DFT results

We ran PET-OMat-S+D3(BJ) (machine-learned potential) on ordered In0.75Ga0.25Se0.5S0.5 (Pm, monoclinic) and found that its formation energy is -0.55 eV per atom. We ran DFT (PBE) on SrZrAg2Ga2(100) surface (Imm2, orthorhombic) (thickness t = 4.3 Å) and found that its density of states within about 0.2 eV of the Fermi level is 0.968 states/eV per atom. When the (010) surface of InScN2 (Cm) (8.9 Å film) is calculated with r2SCAN+D3(BJ)-ATM (remark: doubtful: it includes the strain energy of another functional's geometry), the surface energy is 1.76 J/m². We ran DFT (PBEsol) on ordered Cd0.5Hg0.5Se0.5Te0.5(11-20) surface (P3m1, trigonal) (thickness t = 6.6 Å) and found that its ionization potential is 5.41 eV. We ran DFT (PBE) on a substitutional iodine impurity at the selenium site (site 1 of 3) in Rb2GeSe3 (C2/m, monoclinic) (5.56% I doping) and found that its largest spin moment on one atom is 0.185 μB. We ran DFT (LDA) on TaWN2(11-20) surface (P3m1, trigonal) (thickness t = 9.2 Å) (remark: doubtful: it includes the strain energy of another functional's geometry) and found that its surface energy is 1.62 J/m². When ordered Ge0.5Si0.5O2(110) surface (I4_1md, tetragonal) (thickness t = 4.3 Å) is calculated with PBE+D3, the ionization potential is 8.67 eV. When a neutral native carbon interstitial in HfTa2Mo2C5 (C2/m, monoclinic) (30-atom supercell, referenced to the pure elements) is calculated with PET-MAD-S 1.6 (machine-learned potential), the formation energy is 3.76 eV. We ran DFT (PBE) on zinc-blende InSb (F-43m) (remark: doubtful: it includes the strain energy of another functional's geometry) and found that its formation energy is -0.10 eV per atom. Experiment gives it a formation enthalpy of -30.5 kJ/mol (298.15 K). We ran DFT (LDA) on ordered Hg0.4Zn0.6S0.8Se0.2(010) surface (Imm2, orthorhombic) (thickness t = 4.0 Å) and found that its ionization potential is 5.31 eV. We ran DFT (PBEsol) on a substitutional phosphorus impurity at the germanium site (site 2 of 3) in ordered Sn0.5Ge0.5 (P3m1, trigonal) (1 out of 12) and found that its substitution energy is 0.42 eV. We ran DFT (PBE) on the (0001) surface of D019 Ti3In (P63/mmc) (4.7 Å film) and found that its density of states within about 0.2 eV of the Fermi level is 2.184 states/eV per atom.